{"formula": "PbCd4SeTe4", "sg": "R3m", "xc": "rev-vdW-DF2", "volume [Å³ per atom]": 37}
{"formula": "ZrIrCoAl", "sg": "F-43m", "xc": "r2SCAN", "lattice constant a [Å]": 6.228, "density [g/cm³]": 10.15, "mean distance to the nearest neighbour [Å]": 2.697, "shortest distance from Ir to its first shell of neighbours [Å]": 2.697, "longest distance from Ir to its first shell of neighbours [Å]": 2.697}
{"formula": "Be3ZnSe3Te", "sg": "Pm", "xc": "PBEsol", "volume [Å³ per atom]": 19}
{"formula": "Sc2InGaN4", "sg": "Cmmm", "xc": "r2SCAN", "shear modulus (Hill average) [GPa]": 132.1, "Young's modulus (Hill average) [GPa]": 324.8, "Poisson's ratio (Hill average)": 0.230, "longitudinal speed of sound in a polycrystal [km/s]": 7.884, "transverse speed of sound in a polycrystal [km/s]": 4.672}
{"formula": "RuGeSi", "sg": "P-62m", "xc": "vdW-DF3-opt1", "energy of formation [eV per atom]": 0.0}
{"formula": "Mo2CuRuNi2Ga2", "sg": "C222", "xc": "PET-OMat-S (machine-learned potential)", "energy of formation [eV per atom]": 0.0}
{"formula": "TiNbRuAl5", "sg": "P4/mmm", "xc": "PET-OMat-S (machine-learned potential)", "bulk modulus [GPa]": 122}
{"formula": "Zr3MoRu2Si3", "sg": "Amm2", "xc": "PET-OMat-S (machine-learned potential)", "shear modulus (Hill average) [GPa]": 91.55, "Young's modulus (Hill average) [GPa]": 234.6, "Poisson's ratio (Hill average)": 0.281, "longitudinal speed of sound in a polycrystal [km/s]": 6.362, "transverse speed of sound in a polycrystal [km/s]": 3.509, "elastic Debye temperature [K]": 459.4}
{"formula": "MgYCu3Ag", "sg": "R3m", "xc": "r2SCAN", "calculated band gap [eV]": 0.0}
{"formula": "Ga2AlAsSe2S", "sg": "Cm", "xc": "MS2", "mean electron mass [electron masses]": 0.14}
{"formula": "CuBiS2", "sg": "R-3m", "xc": "PBEsol", "lowest optical phonon at the zone centre (negative if imaginary) [cm⁻¹]": 51.44, "mean electronic relative permittivity": 9.647, "long-wavelength refractive index (mean over directions)": 3.106}
{"formula": "Sn2Si3Ge3", "sg": "Pm", "xc": "r2SCAN", "shortest distance from Ge to its first shell of neighbours [Å]": 2.385, "longest distance from Ge to its first shell of neighbours [Å]": 2.651}